r²SCAN+rVV10 predicts that a single Cr adatom on clean GaN(10-10) (remark: a lower site may have been missed; the adatom is metastable, as it's lower once it enters or rearranges the surface) has a d_min(adatom–N) at the lowest-energy adsorption site of 1.94 Å, an adsorption height at the most stable site, measured from the clean surface's topmost atom of 1.66 Å, a Bader charge q in the most favorable site of 0.66 e and an abs(μ_spin) on the adatom (Hirshfeld, lowest site) of 4.18 μB.